formula & space group & case & functional & remark & result \\
\hline
quartz (silicon dioxide) & P3221 & Ir_Si, total magnetic moment 3 μB for q = 0 and 2 μB for q = -1, metastable configuration at q = -1 & DD-r²SCAN & - & generalised configuration coordinate offset ΔQ between the 0 and -1 charge states 3.13 amu^½ Å; peak atomic displacement for the 0/-1 charge-state pair 0.35 Å \\
gaseous Se(SiMe3)2 & - & name: bis(trimethylsilyl)selenium & ωB97M-V without VV10//ωB97X-D3(BJ) & - & electric dipole moment 1.74 D \\
zirconium trialuminide (Al3Zr) & I4/mmm & randomly placed Al vacancies, Al3Zr-type structure, defects on 4% of Al positions, 2.9 per 100 lattice sites overall & PBEsol & - & shortest Zr–Zr distance 3.90 Å; d_min(Zr–Al) 2.77 Å; shortest Al–Al distance 2.77 Å \\
a-HfO2 with a surface OH coverage of 6.7 per nm² & - & full inhibitor layer of pyrrole (bound by pyrrole + OH* → C4H4N* + H2O), inhibitor coverage 3.3 nm⁻² (molecules), 1.19 nm² cell & rev-vdW-DF2//r²SCAN+rVV10 & r2SCAN+rVV10 missed its lab check on layers' densities and losses; one patch of a glass that a learned potential made; the full layer is unfavourable at 200 °C and 100 Pa & mean reaction energy, ΔE_rxn, per molecule 0.49 eV; reaction energy for refilling the vacancy left by the most weakly bound molecule 0.53 eV \\
amorphous oxide of In and Ga in the atomic ratio 3:1 & - & O atom (of a hydroxyl; neighbours Ga at 2.12 Å (which has 5 O), In at 2.23 Å (5 O), In at 2.25 Å (5 O); H at 0.989 Å; 0.99 Å from the defect) at interstitial H (charge +1; as a hydroxyl; nearest metals In at 2.4 Å, Ga at 2.6 Å, In at 2.7 Å, In at 2.9 Å and Ga at 3.2 Å) & LAK ΔSCF on r²SCAN geometries & a learned potential made the glass; without the cell's charged background, about 0.2 eV higher per unit of positive charge & O 1s core-level binding energy shift relative to the O average in the defect-free film 2.36 eV \\
amorphous Al2O3 with 7.2 F/nm² & - & reaction Al* + 3 F* + 3 CH3OH(g) → Al vacancy + Al(OCH3)3(g) + 3 HF(g) at a top Al atom (originally bonded to 2 O and 2 F), simulation cell with a 1.11 nm² cross-section parallel to the surface & rev-vdW-DF2//r²SCAN+rVV10 & r2SCAN+rVV10 missed its lab check on which materials etch; one patch of a glass that a learned potential made; the surface is metastable, as it has a lower form & overall reaction energy, normalized per atom removed 4.25 eV \\
β-silicon nitride & - & Ir_i, total magnetic moment 1 μB for q = -2 and 0 μB for q = -3, metastable configuration at q = -3 & r2SCAN & one charge is never the lowest (negative U) & generalised configuration coordinate offset ΔQ between the -2 and -3 charge states 0.94 amu^½ Å; peak atomic displacement for the -2/-3 charge-state pair 0.07 Å \\
elementary step c-(CH2CHCHCHCHCH)* → C6H6* + H* over Cu(111) & - & - & rev-vdW-DF2 & this method missed its lab check & activation energy from the adsorbed reactant 0.60 eV \\
isolated neutral Cu–Tc diatomic system & - & lowest-energy state found, ratio of the interatomic potential to the unscreened nuclear repulsion & scalar-relativistic r²SCAN & not checked against measurements & ratio of the interatomic potential to the unscreened nuclear Coulomb repulsion at 0.3 Å 0.133; ratio of the interatomic potential to the unscreened nuclear Coulomb repulsion at 0.35 Å 0.104; ratio of the interatomic potential to the unscreened nuclear Coulomb repulsion at 0.4 Å 0.0827; ratio of the interatomic potential to the unscreened nuclear Coulomb repulsion at 0.45 Å 0.0663; ratio of the interatomic potential to the unscreened nuclear Coulomb repulsion at 0.5 Å 0.0542; ratio of the interatomic potential to the unscreened nuclear Coulomb repulsion at 0.6 Å 0.0346 \\
amorphous oxide of Ga and Zn in the atomic ratio 1:2 & - & H atom (neighbours Ga at 1.52 Å (which has 3 O), Zn at 2.23 Å (4 O); nearest O at 2.11 and 2.54 Å) at interstitial H (charge -1; as H on metal; nearest metals Ga at 1.5 Å, Zn at 2.2 Å, Zn at 2.3 Å, Zn at 2.9 Å and Zn at 3.4 Å) & r2SCAN & such values missed their lab check, which had only other elements; a learned potential made the glass; usually not the lowest form at this charge & C_Q (e²qQ/h) of ²H 0.079 MHz; quadrupolar asymmetry parameter ηQ 0.09 \\
[Ru(HPO4)(H2O)5]⁺ in aqueous solution & - & octahedral, doublet, ligand bound by 1 phosphoryl O, protonated at phosphoryl O; ligand, in any protonation state: phosphate & B3LYP-D4/C-PCM with 12 explicit outer waters & - & average Ru–O(phosphoryl) bond length 2.033 Å; average Ru–OH₂ bond length 2.065 Å; H-bond count with outer waters (solute as donor) 9; hydrogen-bond number NHB (donor: outer waters, acceptor: solute) 5 \\
step in which adsorbed CCHC(C)CHO and adsorbed O react to give adsorbed CCHC(C)CO and adsorbed OH on Ru(10-11) & - & - & harmonic transition-state theory on optB88-vdW//rev-vdW-DF2 & the same calculation in rev-vdW-DF2 missed its lab check on barriers & log10 of the forward rate coefficient in s⁻¹ per surface site at 200 °C, for unit coverages of the reactants -3.5; log10 of the forward rate coefficient in s⁻¹ per surface site at 300 °C, for unit coverages of the reactants -0.7; log10 of the forward rate coefficient in s⁻¹ per surface site at 400 °C, for unit coverages of the reactants 1.3; log10 of the reverse rate coefficient in s⁻¹ per surface site at 300 °C, for unit coverages of the reacting species 4.6 \\